| Formula | Space group | Method | Reflectance dip wavelength [nm] | Reflectance at the local minimum of the reflection spectrum [%] |
|---|---|---|---|---|
| Mg2Cu5Zn | P4/mmm | DFT-r2SCAN | 460 | 37 |
| tetragonal Y2Sc2O | P4/mmm, #123 | DFT-r2SCAN | 610 | 44 |